Simulation summary

At the r²SCAN+rVV10 level, one S atom on an unsupported h-BN monolayer with a 21.8° misorientation tilt boundary of five- and seven-membered rings bearing B–B bonds (the relaxed defect's faces differ, one named the top side) (remark: barely checked against measurements; a lower site may be missing) shows an adsorption energy E_ads at the most favourable site (referenced to the free atom, positive means bound) of 3.54 eV and a relative stability vs an adatom on the pristine sheet at the deepest site (negative = more stable) of -2.79 eV.

At the DD-r²SCAN level, Mg on Ga's site next to O on As's site in zinc-blende GaAs (F-43m) (in its lowest form at each charge) shows a (0/-) CTL above the VBM of 1.15 eV, a dε(0/-1)/dP, referenced to the VBM of -14 meV/GPa and a d(E_C − E_T)/dp, 0/-1 level of 127 meV/GPa.

According to HSE06-D3(BJ)//r²SCAN+rVV10, the reaction La* + CH3COOH(g) → La(CH3COO)* + H* (on O) at a top La atom (originally bonded to 6 O) on bare (0001) surface of hexagonal La2O3 (cell area 1.20 nm²) (remark: not checked against measurements) has an energy change on ligand uptake of -1.99 eV.

At the r²SCAN+rVV10 level, the reconstructed clean β-Si3N4(0001) surface after adsorption of 9.3 Cl/nm² (cell area 1.50 nm²) (remark: a rebuilt layer, which a real surface needn't reach) shows a ⟨q_Bader⟩, added Cl, CN_Si = 1 of -0.77 e and a mean Cl-Si bond length for added Cl bonded to 1 Si of 2.029 Å.